Task: estimate the HSE06 result for Zn on Si's site near the interface of amorphous SiO2 on amorphous InGaZnO4 (0.8 Å into the amorphous SiO2 from interface 2, at a site bonded to 4 O) (remark: one site in one model; a metastable level; includes a wider rearrangement of the stack; involves a charge at which the stack's own anions bond to each other; not converged with the cell's size; this method missed its lab check; includes rebonding).
Answer: mass-weighted displacement ΔQ between the charge states (0/-1) 24.0 amu^½ Å

Task: estimate the PBE0-D3(BJ)/SMD//B3LYP-D4 result for H3PO4-mediated Si–N bond cleavage in the Si(NH2)3-NH2 cluster model of SiN_x in water (A-type (associative) path, +1 explicit H2O, 1 M etchant) (remark: this method missed its lab check).
Answer: Gibbs energy of the reactant complex relative to the separated reactants (25 °C) -38.9 kJ/mol, Gibbs energy of the first transition state relative to the separated reactants (Si-O forms and H transfer, 25 °C) -13.4 kJ/mol, Gibbs energy of the intermediate relative to the separated reactants (adduct, 25 °C) -97.8 kJ/mol, Gibbs energy of the second transition state relative to the separated reactants (Si-N breaks, 25 °C) -54.3 kJ/mol and Gibbs energy of the product complex relative to the separated reactants (25 °C) -134.7 kJ/mol

Q: What does rev-vdW-DF2 give for Sb substituted for one Si atom in the top plane of the Si-terminated hexagonal MoSi2(10-11) surface (remark: this method missed its lab check on pure metals)?
A: The substitution energy (Sb taken from gaseous SbH3 minus 3/2 H2, Si returned to solid Si) is -2.13 eV and the segregation energy (from the like site 4.5 Å deep, negative if this site is favored) is -2.76 eV.

Q: What does r2SCAN give for an O vacancy with added 2 H near the interface of SiO2 on the polar faces of 4H-SiC (5.0 Å into the amorphous SiO2 from interface 1, the Si face, (0001), of 4H-SiC against SiO2) (remark: one site in one model; the passivant doesn't stay bonded at the defect; not checked against measurements)?
A: The binding energy (positive if bound) relative to 2 free H atoms (charge +2 before and after) is 5.96 eV and the binding energy (positive if bound) relative to 2 free H atoms (charge +1 before and after) is 4.52 eV.

Task: estimate the r2SCAN result for W substituting for Si at the Si-core Lomer edge dislocation in SiC [F-43m, cubic] (Burgers vector 1/2⟨110⟩, line along ⟨110⟩, glide plane (001), core structure: 5/7 ring, one defect per 12.3 Å of line) (remark: the crystal between the cell's cores is strongly sheared).
Answer: distance from W to its nearest atom (in the bulk, charge +1) 1.99 Å, Löwdin charge of W (in the bulk, charge +1) 1.16 e and Hirshfeld moment of W (in the bulk, charge +1) 0.67 μB

Task: estimate the r2SCAN+rVV10 result for a freestanding (001)-oriented monoclinic Hf0.5Zr0.5O2 (P21/c) thin film with a thickness of 6 cation layers (Hf and Zr in alternate planes, 2×1 cell, bare, doped with 1 La for Hf and 1 F for O per 53 Å² cell, dopants in the outermost cation layer at the face with the lower vacuum level before doping) (remark: this method missed its lab check).
Answer: segregation energy from the film's middle (negative if favorable) -2.260 eV per La

Task: estimate the r2SCAN result for regular network La-O bond near the interface of a-HfO2 with an a-La2O3 overlayer (0.9 Å into the amorphous HfO2 from interface 1, total charge 0, reaction: La-O + H2 → La-H + H-O) (remark: one path at one site in one model; the H2 is bound to the site; not checked against measurements).
Answer: energy of the initial state relative to the neutral site alone and H2 in the gas 1.19 eV, energy of the transition state relative to the neutral site alone and H2 in the gas 1.65 eV and energy of the final state relative to the neutral site alone and H2 in the gas 1.36 eV

Task: estimate the rev-vdW-DF2 result for (CH3)2NNH2 adsorbed on (110)-oriented molybdenum after prior adsorption of 2.3 C₅H₅ groups per nm² (simulation cell of 1.75 nm² in the surface plane).
Answer: shortest bond from adsorbate N to surface Mo 2.28 Å, longest C-N bond length within the adsorbate 1.48 Å and N-N bond length within the adsorbate 1.46 Å

Q: What does HSE06//r2SCAN+rVV10 give for an isolated Na atom on bare Si(100) with tilted surface dimers in p(2×2) order (remark: the same calculation in r2SCAN+rVV10 missed its lab check on barriers; probably depends on the cell's size; may depend on the cell and k-mesh)?
A: The hopping diffusion barrier in the second easiest direction is 0.268 eV.

Task: estimate the r2SCAN+rVV10 result for polar orthorhombic (Pca21) HfO2 with La on 12.5% of the cation sites and compensating vacancies on 3.12% of the O sites (clamped to the polar phase's (001) plane at +2% biaxial strain, in its own lowest orientation, one quasi-random Hf28La4O62 cell).
Answer: volume per cation site 35.19 Å³ and mean in-plane stress (positive if tensile) 4.6 GPa

Task: estimate the r2SCAN on r2SCAN+rVV10 geometries result for a freestanding (-111)-oriented monoclinic ZrO2 (P21/c) thin film with a thickness of 6 cation layers (2 Zr of the outermost cation layer replaced by Sc, with 1 O vacancy, per 44 Å² cell, no adsorbates) (remark: the same calculation in r2SCAN+rVV10 missed its lab check).
Answer: segregation energy from the film's middle (negative if favorable) -0.592 eV per Sc

Task: estimate the rev-vdW-DF2 result for the dissociation step *RhCl(PF3)2 → *RhCl(PF3) + *PF3 on B/Rh(111) with 23.5 B atoms per nm² already on the surface (simulation cell of 1.57 nm² in the surface plane) (remark: this method missed its lab check on clean surfaces' barriers; the layer has a lower arrangement that the search missed; the barrier may be far too high, as the path may not begin at the reactant's lowest pose; the surface itself rearranges; the search may have missed a lower arrangement of the layer).
Answer: energy of the transition state relative to the gas-phase reactant -3.10 eV